Computed values

InZnMoF6 [P312]
functional: r2SCAN+rVV10
CBM effective mass: 0.91 m_0

WMoCa2O8 [P2/c]
functional: HLE17
CBM effective mass: 4.68 m_0

SbAt3 [R-3]
functional: v2-sregTM
CBM effective mass: 0.33 m_0

Al2GaTe3 [C2/m]
functional: TASK
CBM effective mass: 0.39 m_0

MgBa2F6 [I4/mmm]
functional: r2SCAN+SOC
CBM effective mass: 0.68 m_0

SnInBr3 [R-3]
functional: PBEsol+SOC
remark: doubtful
CBM effective mass: 0.70 m_0

GaAl4P2As3 [Cm]
functional: r²SCAN
remark: doubtful
CBM effective mass: 0.33 m_0

PdMnO4 [C2/m], two-dimensional (2D) nanosheet, 2-layer
functional: r2SCAN+rVV10
remark: not the ground state; doubtful
CBM effective mass: 1.59 m_0

Zn2Cd3Te3Se2 [Cm]
functional: r²SCAN
CBM effective mass: 0.10 m_0

Ba8N4BrClI2 [P2/m]
functional: r²SCAN
remark: doubtful
CBM effective mass: 0.57 m_0

Al2NP [R3m]
functional: LAK
CBM effective mass: 0.24 m_0

GaAlTe2 [Cm]
functional: r2SCAN+D3(BJ)
remark: doubtful
CBM effective mass: 0.28 m_0

AgLaSeTe [R-3m]
functional: HISS
CBM effective mass: 0.69 m_0

Bi2Ca2SbPO8 [Cm]
functional: r²SCAN
CBM effective mass: 0.96 m_0

Bi2SiO5 [Cmc21]
functional: r²SCAN
remark: doubtful
CBM effective mass: 0.46 m_0

Ag3RbCs2As2 [R-3m]
functional: WC
CBM effective mass: 0.38 m_0

Al2CuAuTe4 [C2]
functional: PBEsol
CBM effective mass: 0.08 m_0

Mg2ZrTiO6 [P21/c]
functional: HSE06
CBM effective mass: 1.11 m_0

Ag2ZnMg3F10 [Cm]
functional: PBEsol
CBM effective mass: 0.53 m_0

Bi2Ca4AsPO12 [Cm]
functional: PBEsol
CBM effective mass: 0.90 m_0

Al2PAs [Pca21]
functional: SCAN
CBM effective mass: 0.16 m_0

CdI2-type silicon disulfide, two-dimensional (2D) nanosheet, 3-layer
functional: PBEsol
CBM effective mass: 0.26 m_0

CoAsTe [P213]
functional: r²SCAN
CBM effective mass: 2.17 m_0

AlRbSe2 [Ama2]
functional: PBEsol
CBM effective mass: 0.29 m_0

CsNa2CuS2 [I4/mmm]
functional: PBEsol
CBM effective mass: 0.34 m_0

In3SeF7 [P3m1]
functional: rVV10
CBM effective mass: 0.52 m_0

Ga6Te2Se3S [Cm], sheet, 1 layer
functional: r2SCAN+D3(BJ)
CBM effective mass: 0.33 m_0

MgWO4 [C2/c]
functional: rev-vdW-DF2
CBM effective mass: 2.38 m_0

Lu2GaInO6 [C2/m]
functional: optB88-vdW
CBM effective mass: 0.29 m_0

RbAu2PSe4 [I222]
functional: r2SCAN+SOC
CBM effective mass: 0.69 m_0

LuSbI6 [C2]
functional: LDA
CBM effective mass: 1.32 m_0

ZnHgCd2S4 [I-42m]
functional: WC
CBM effective mass: 0.09 m_0